DFT results

formula, case, theory, result
gaseous PdI2, name: palladium diiodide, ωB97M-V//ωB97X-D3(BJ), proportion of I 5p character in the extra electron's orbital in the optimised anion structure 69 %; proportion of Pd 4d character in the extra electron's orbital in the optimised anion structure 30 %; root-mean-square radius of the excess electron's orbital at the optimized anion geometry 2.6 angstrom
gaseous SiFClI2, name: chlorofluorodiiodosilane, ωB97M-V//ωB97X-D3(BJ), proportion of I 5p character in the extra electron's orbital in the optimised anion structure 47 %; proportion of Si 3s character in the extra electron's orbital in the optimised anion structure 27 %; proportion of Si 3p character in the extra electron's orbital in the optimised anion structure 14 %; proportion of Cl 3p character in the extra electron's orbital in the optimised anion structure 4 %; root-mean-square radius of the excess electron's orbital at the optimized anion geometry 2.6 angstrom
gaseous SiMeI3, name: triiodo(methyl)silane, ωB97M-V//ωB97X-D3(BJ), proportion of I 5p character in the extra electron's orbital in the optimised anion structure 49 %; proportion of Si 3s character in the extra electron's orbital in the optimised anion structure 25 %; proportion of Si 3p character in the extra electron's orbital in the optimised anion structure 19 %; root-mean-square radius of the excess electron's orbital at the optimized anion geometry 2.7 angstrom
gaseous SiHFI2, name: fluorodiiodosilane, ωB97M-V//ωB97X-D3(BJ), proportion of I 5p character in the extra electron's orbital in the optimised anion structure 43 %; proportion of Si 3p character in the extra electron's orbital in the optimised anion structure 26 %; proportion of Si 3s character in the extra electron's orbital in the optimised anion structure 22 %; root-mean-square radius of the excess electron's orbital at the optimized anion geometry 2.5 angstrom